| Compound | Space group | System | Functional | Remark | Result |
|---|---|---|---|---|---|
| ScHBr2(ads) on Al3Sc(111) with Al/Sc termination | - | - | rev-vdW-DF2 | this method missed its lab check | formation energy with Sc(s), HBr(g) and H2(g) as reference states -5.41 eV |
| otherwise clean Si(001) surface in its 2×1 reconstruction under −3.0% in-plane strain | - | reaction GeH3* → GeH2* + H* (decomposition of an adsorbed fragment; the group's H moves to a surface Si atom that is two bonds from its site, and its Ge atom bonds to a surface Si atom that is bonded to its site) at the two atoms of one dimer (Si-GeH3 and Si-H), 2.22 nm² cell | r²SCAN+rVV10 | a bare dimer is flat rather than buckled in some state; a state with two lone dangling bonds may have a lower, spin-polarized form | H–Si distance for the bond formed in the reaction, in the product 1.49 Å; Ge–Si distance for the bond formed in the reaction, in the product 2.38 Å |
| InGaZnO4 in the amorphous phase | - | In atom (neighbours O at 2.12, 2.13, 2.16, 2.35 and 2.48 Å; H at 1.88 Å; nearest metal Ga at 3.08 Å; 1.88 Å from the defect) at interstitial H (charge -1; as H on metal; nearest metals In at 1.9 Å, Ga at 2.0 Å, Zn at 2.6 Å, Ga at 3.1 Å and Zn at 3.4 Å) | r²SCAN | not checked against measurements; a learned potential made the glass; usually not the lowest form at this charge; without the cell's charged background, about 0.2 eV higher per unit of positive charge; with the core hole its sign may differ | In 1s binding energy shift without final-state effects, relative to the In average in the defect-free film 0.09 eV; In 1s BE shift (initial state only, same atom, defective minus pristine) -0.27 eV |
| cerium-doped ZrO2, antipolar orthorhombic phase (Pbca), dopant concentration 6.25% of cation sites | - | clamped to the polar phase's (111) plane at +2% biaxial strain, in its own lowest orientation, one quasi-random Zr30Ce2O64 cell | HSE06 on r²SCAN+rVV10 geometries | not checked against measurements | energy of the highest filled state with respect to the polar Pca2_1 film's, with the anions as the alignment reference -0.06 eV; conduction band minimum relative to that of the polar Pca21 film (aligned at the anions) -0.07 eV |
| the Σ11 (77-1)/(-5-57)[1-10] asymmetric tilt grain boundary in diamond-cubic Ge | - | - | r²SCAN | a lower structure may exist; may depend on the cell's size | distance from the center of the largest interstitial hole to the nearest nucleus 2.83 Å |
| K2Ni12As7 | P-6, hexagonal | r2SCAN structure | GGA-PBEsol | - | resistivity–mean free path product for transport along a, constant-λ approximation 41.3 ×10⁻¹⁶ Ω m²; ρ₀λ product along c (constant mean free path approximation) 10.5 ×10⁻¹⁶ Ω m²; constant-mean-free-path ρλ (harmonic mean over the three principal axes) 20.9 ×10⁻¹⁶ Ω m² |
| gaseous InMe2(NHtBu) | - | name: (tert-butylamido)dimethylindium | r²SCAN-D4//ωB97X-D3(BJ) | not checked against measurements | vertical ionization energy 7.65 eV; adiabatic ionization energy 6.99 eV; adiabatic electron affinity (AEA) 0.43 eV; VDE (anion) 1.06 eV |
| bare Mo(110) | - | bis(acetylacetonato)dioxomolybdenum adsorbed on a full inhibitor layer of (dimethylamino)trimethylsilane (bound by SiMe3(NMe2) → SiC5H14N* + ½ H2; 2.0 per nm²), less one molecule per cell,, 1.54 nm² cell | transition-state theory on rev-vdW-DF2//r²SCAN+rVV10 | not checked against measurements; its electronic state is in doubt; with estimated vibrations | Arrhenius E_des for intact molecular desorption at 250 °C 5.21 eV; decadic logarithm of the molecular desorption rate constant in s⁻¹ at 150 °C -39.9; decadic logarithm of the molecular desorption rate constant in s⁻¹ at 250 °C -28.0; decadic logarithm of the molecular desorption rate constant in s⁻¹ at 350 °C -20.0 |
| α-cristobalite SiO2(101) with 4.9 single silanols per nm² | - | etch step (*O)3SiF + H2O(g) + H2O(g) → (*O)2SiF(OH) + *OH + H2O(g) (H2O breaking the Si-O back bond, with a second H2O as the proton's relay), 1.63 nm² cell | HSE06-D3(BJ)//r²SCAN+rVV10 | - | computed pre-reaction bandgap of the thin slab with surface states 7.75 eV; energy of the highest occupied state of the initial slab, referenced to vacuum -9.15 eV; energy of the lowest unoccupied state of the initial slab, referenced to vacuum -1.40 eV; computed energy gap E_g of the thin slab with its surface states at the transition state 7.37 eV; computed thin-slab band gap including surface states after the reaction step and removal of any gaseous product 7.64 eV; highest occupied eigenvalue of the reacted slab, referenced to the vacuum level, with no gas-phase products present -9.01 eV |
| electron-attachment-induced cleavage of vapor-phase GeOI into neutral GeO and the atomic iodine anion | - | - | CCSD(T)//ωB97X-D3(BJ) | not checked against measurements | 0 K thermochemical threshold energy -2.75 eV |
| conversion of adsorbed CCH2CH2C and adsorbed oxygen into adsorbed CCH2CHC and adsorbed OH on Ir(211) | - | - | r²SCAN+rVV10//rev-vdW-DF2 | not checked against measurements | energy change of the surface reaction, each species adsorbed on its own 0.17 eV |
| clean CoSi2(111) with the surface stacking sequence Si/Co/Si | - | surface Co atom (bonded to 7 Si, and to I of the adsorbate; 0.4 Å below the adsorbate-free surface's top heavy atom) beside intact adsorbed SiH2I2, coverage 0.91 per nm² | RPBE ΔSCF on r²SCAN+rVV10 geometries | its lab check passed, but had no case like this; at best metastable, as a reacted form is lower | E_B(Co 2p3/2) − E_B(substrate Co 2p3/2) -0.35 eV |